| compound | space group | system | functional | remark | result |
|---|---|---|---|---|---|
| W4GaAlC2 | P-6m2 | - | SCAN | - | density of states within about 0.2 eV of the Fermi level 0.512 states/eV per atom |
| lutetium | P6_3/mmc, #194 | - | WC | - | density of states within about 0.2 eV of the Fermi level 1.632 states/eV per atom; mean Fermi velocity 3.104 10⁵ m/s |
| AgCu3Ni2Sn2 | Pmm2, #25 | uniaxially strained by +1.5% along [100] | vdW-DF-C09 | - | density of states within about 0.2 eV of the Fermi level 0.455 states/eV per atom |
| PbGe3 | P6_3mc, #186 | lattice fixed to that of SnGe3 | r²SCAN | - | density of states within about 0.2 eV of the Fermi level 0.112 states/eV per atom |
| NbCrN2 | P4/mmm, #123 | uniaxially strained by +1.5% along [100] | r²SCAN | - | density of states within about 0.2 eV of the Fermi level 0.447 states/eV per atom; mean Fermi velocity 5.929 10⁵ m/s; spin polarisation near the Fermi level 14.84 %; largest spin moment on one atom 2.873 μB |
| Fe2PtPdNi2 | P2/m, #10 | under +2.25% shear between [001] and [010] | LAK | - | density of states within about 0.2 eV of the Fermi level 0.685 states/eV per atom; spin polarisation near the Fermi level -57.37 %; largest spin moment on one atom 3.221 μB |
| GdYTe2 | P-6m2, #187 | (11-20)-plane biaxial strain: +1.2% | GGA-PBEsol | doubtful | density of states within about 0.2 eV of the Fermi level 1.104 states/eV per atom; spin polarisation near the Fermi level -38.73 % |
| MoIrCoNi | Pmmm | +1.5% shear strain between [100] and [001] | GGA-PBEsol | - | density of states within about 0.2 eV of the Fermi level 1.094 states/eV per atom; mean Fermi velocity 2.417 10⁵ m/s; energy relative to the unstrained cell 1.306 meV/atom; shear stress 2.175 GPa |
| perovskite-type Mn4C | Pm-3m | - | GGA-PBEsol | doubtful | density of states within about 0.2 eV of the Fermi level 0.797 states/eV per atom; largest spin moment on one atom 3.156 μB |
| SnMo2Te6 | P-3m1, #164 | - | rev-vdW-DF2 | doubtful: the average over energy may be far from the value at the Fermi level itself, and can even change the other way | density of states within about 0.2 eV of the Fermi level 0.619 states/eV per atom |
| WMoN | R3m | at 6 GPa | AM05 | - | density of states within about 0.2 eV of the Fermi level 0.532 states/eV per atom; mean Fermi velocity 4.174 10⁵ m/s |
| MnSSe | P2/m | - | LDA | - | density of states within about 0.2 eV of the Fermi level 0.613 states/eV per atom; spin polarisation near the Fermi level -25.33 %; largest spin moment on one atom 2.545 μB |
| Fe3Pt2Ni5 | C2/m, #12 | - | GGA-PBEsol | - | density of states within about 0.2 eV of the Fermi level 1.138 states/eV per atom; spin polarisation near the Fermi level -66.61 %; largest spin moment on one atom 2.794 μB |
| Pb2TiMnO6 | P4/mmm | - | AM05 | - | density of states within about 0.2 eV of the Fermi level 0.158 states/eV per atom; spin polarisation near the Fermi level 94.60 %; largest spin moment on one atom 2.581 μB |
| Ni4GeSi3 | R3, #146 | (11-20)-plane biaxial strain: -0.5% | GGA-PBEsol | - | density of states within about 0.2 eV of the Fermi level 0.335 states/eV per atom; energy relative to the unstrained cell 0.480 meV/atom; mean in-plane stress, positive in tension -1.307 GPa |
| Ta6GeSi | Pm-3 | -1% biaxial strain in the (001) plane | LDA | - | density of states within about 0.2 eV of the Fermi level 1.057 states/eV per atom |
| Pt3Al | Pm-3m, #221 | lattice fixed to that of Pt3Ga | GGA-PBEsol | - | density of states within about 0.2 eV of the Fermi level 0.669 states/eV per atom; mean Fermi velocity 3.823 10⁵ m/s |
| NbWS4 | P-6m2, #187 | - | r²SCAN | - | density of states within about 0.2 eV of the Fermi level 0.422 states/eV per atom |
| Ir3Ni2Ge2Si3 | Cmmm | - | LDA | - | density of states within about 0.2 eV of the Fermi level 0.342 states/eV per atom |
| ZrNiSi2 | Pmn2_1, #31 | [001] axis strained by +3%, remaining dimensions unchanged | LDA | - | density of states within about 0.2 eV of the Fermi level 0.330 states/eV per atom |
| GaAl | Pm-3m | - | SCAN | - | density of states within about 0.2 eV of the Fermi level 0.400 states/eV per atom |
| β-cobalt aluminide | - | pressure: 6 GPa | PW91 | - | density of states within about 0.2 eV of the Fermi level 0.401 states/eV per atom; mean Fermi velocity 2.917 10⁵ m/s |
| IrPt | C2/m, #12 | pressure: 8 GPa | GGA-PBE | - | density of states within about 0.2 eV of the Fermi level 1.256 states/eV per atom; mean Fermi velocity 3.984 10⁵ m/s |
| In4NP2As | Amm2, #38 | pressure: 8 GPa | revTPSS | - | density of states within about 0.2 eV of the Fermi level 0.105 states/eV per atom |